{"compound": "α-cristobalite SiO2(101) surface with 4.9 single silanols/nm²", "system": "etch step (*O)SiCl3 + Cl2(g) → *OCl + SiCl4(g) (Cl2 breaking the last Si-O back bond; once the site has reacted with 2 HCl), 1.63 nm² surface cell", "method": "r2SCAN+rVV10", "remark": "this method missed its lab check on barriers; a lower path may exist", "activation energy from the adsorbed state [eV]": 2.78, "ΔE_TS vs. isolated reactants [eV]": 2.47, "energy barrier for the back reaction from the adsorbed product complex [eV]": 1.37, "overall barrier height (greatest energy of any state above any preceding one, desorption steps included) [eV]": 2.78}